Calculations on AuFePd$_2$ [P4/mmm] with HSE06 (remark: doubtful: it relaxed to a cell whose proportions differ from the given one's by over 8%) yield a polycrystalline shear wave velocity of 1.835 km/s and a Θ$_D$ (elastic) of 248.6 K.
Calculations on AgSSeY [Cmm2] (+2.25% [010] uniaxial strain) with vdW-DF-cx yield a theoretical band-gap energy of 0.89 eV.